When Al at the Hf position adjacent to F at the O position in ferroelectric orthorhombic hafnia (charge -1, spin 1/2, on the O site with 3 Hf at a mean 2.10 Å, about C1 symmetry, nucleus: Hf with 7 O at 2.05 to 2.23 Å, 3.42 Å from the atom with the most spin) is calculated with DD-PBE0 on HSE06 geometries (remark: hardly checked against measurements for such a metal; this charge is never the stable one; the electron may be partly the host's own; the orbital term is left out, and may be large; the isotropic part lacks core polarization), the ¹⁷⁷Hf isotropic hyperfine parameter a_iso is 32.9 MHz and the axial part (A∥ − A_iso)/2 of the ¹⁷⁷Hf hyperfine tensor is -0.93 MHz.
When Pd in place of one Ir atom 2.2 Å below the stepped Ir(211) surface is calculated with RPBE on rescaled rev-vdW-DF2 geometries (remark: the same calculation in rev-vdW-DF2 missed its lab check on pure metals), the substitutional energy of Pd at the Ir site (μ_Pd and μ_Ir from the pure solids) is 0.32 eV and the ΔE_seg (this site minus the equivalent site at 4.6 Å depth) is -0.16 eV.